BAs in F-43m (one-dimensional strain normal to (100), laterally clamped) was studied in DFT (PBEsol), where its true stress at 36% elongation equals 48.8 GPa and its true stress at 39% elongation equals 47.3 GPa.
Cu3Sn in Pmmn (D0a, b < c < a, uniaxial tension along [100], other stresses relaxed) was studied in RPBE, where its true stress at 11.2% elongation equals 4.74 GPa and its true stress at 12.5% elongation equals 4.40 GPa.
Ti2AlN in P6_3/mmc (MAX-phase structure under uniaxial tensile stress along [0001], lateral and shear stresses relaxed to zero) was studied in r2SCAN meta-GGA, where its true stress at 1% elongation equals 2.67 GPa, its true stress at 2.5% elongation equals 6.53 GPa, its true stress at 5% elongation equals 12.6 GPa, its true stress at 7.5% elongation equals 18.0 GPa, its true stress at 10% elongation equals 22.5 GPa and its true stress at 12.5% elongation equals 26.0 GPa.
Os in P63/mmc (in tension along [2-1-10], other stresses relaxed) was studied in r2SCAN meta-GGA, where its true stress at 1% elongation equals 6.50 GPa, its true stress at 2.5% elongation equals 15.0 GPa, its true stress at 5% elongation equals 26.3 GPa, its true stress at 7.5% elongation equals 34.5 GPa, its true stress at 10% elongation equals 39.3 GPa and its true stress at 12.5% elongation equals 40.5 GPa.
A periodically ordered alloy containing 1 Pd_Cu per 16 Cu lattice sites in Cu in Fm-3m (neutral Im-3m Cu15Pd cell, [110] uniaxial tensile loading, all other stresses relaxed to zero) was studied in RPBE, where its true stress at 1% elongation equals 1.17 GPa, its true stress at 2.5% elongation equals 2.52 GPa, its true stress at 5% elongation equals 3.89 GPa, its true stress at 6.2% elongation equals 4.25 GPa, its true stress at 7.5% elongation equals 4.38 GPa and its true stress at 8.8% elongation equals 4.27 GPa.
InN in P63mc (wurtzite structure, in tension along [10-10], other stresses relaxed) was studied in RPBE, where its true stress at 1% elongation equals 1.45 GPa, its true stress at 2.5% elongation equals 3.66 GPa, its true stress at 5% elongation equals 7.29 GPa, its true stress at 7.5% elongation equals 10.8 GPa, its true stress at 10% elongation equals 13.9 GPa and its true stress at 12.5% elongation equals 16.8 GPa.
Within RPBE, Ru in Fm-3m (tensile axis [111], superimposed isotropic tension held at 2 GPa, remaining stresses relaxed, with the hydrostatically expanded crystal as the stress and strain reference) (remark: past the first instability in r2SCAN) is found to have a true stress at 5% elongation of 22.5 GPa, a true stress at 7.5% elongation of 30.6 GPa, a true stress at 10% elongation of 36.7 GPa, a true stress at 12.5% elongation of 40.8 GPa, a true stress at 15% elongation of 43.3 GPa and a true stress at 17.5% elongation of 44.3 GPa.
Within r2SCAN meta-GGA, AlSb in F-43m (tensile loading in the [110] direction, uniaxial stress state) is found to have a true stress at 30% elongation of 9.77 GPa.
A periodically ordered alloy containing 1 Sc_Ti per 8 Ti lattice sites in TiN in Fm-3m (neutral Ti7ScN8 cell of symmetry Fm-3m, in tension along [100], other stresses relaxed) was studied in RPBE, where its true stress at 1% elongation equals 4.48 GPa, its true stress at 2.5% elongation equals 10.2 GPa, its true stress at 5% elongation equals 17.5 GPa, its true stress at 7.5% elongation equals 22.7 GPa, its true stress at 10% elongation equals 26.0 GPa and its true stress at 12.5% elongation equals 27.4 GPa.
Within r2SCAN meta-GGA, RuSi in Pm-3m (tensile loading in the [211] direction, uniaxial stress state) is found to have a true stress at 1% elongation of 2.37 GPa, a true stress at 2.5% elongation of 6.04 GPa and a true stress at 5% elongation of 11.5 GPa.